First-principles data

## adsorbate-free Ge(100) with buckled Ge-Ge dimers in a p(2×2) arrangement, surface Ge atom (bonded to 3 Ge, and to Hf of the adsorbate; 0.3 Å below the adsorbate-free surface's top heavy atom) beside the adsorbed product of the step HfCl4 → HfCl3* + Cl*, at a coverage of 0.78/nm²
PBEsol ΔSCF on r²SCAN+rVV10 geometries results
remark: its lab check passed, but had no case like this; a 3p hole stands in for the 3d one; the product may have lower forms
binding energy E<sub>b</sub> of the germanium 3d5/2 level with respect to the vacuum level of the surface without adsorbates (calibrated to one measured line): 33.54 eV
Ge 3d5/2 chemical shift referenced to the substrate's own Ge 3d5/2 line: -0.29 eV

## (2×1)-reconstructed Si<sub>0.5</sub>Ge<sub>0.5</sub>(100) with each dimer atom capped by a single H, surface Ge atom (bonded to 2 Ge and Si; 0.2 Å above the adsorbate-free surface's top heavy atom) beside reacted 1,3-dimethylimidazol-2-ylidene (turned into C5H9N2 (with H from the slab, with no bond to the surface)), at a coverage of 0.82/nm²
HSE06 ΔSCF on r²SCAN+rVV10 geometries results
remark: one random arrangement of the alloy; a 3p hole stands in for the 3d one; other products may be lower
binding energy E<sub>b</sub> of the germanium 3d5/2 level with respect to the vacuum level of the surface without adsorbates (calibrated to one measured line): 33.28 eV
Ge 3d5/2 chemical shift referenced to the substrate's own Ge 3d5/2 line: -0.40 eV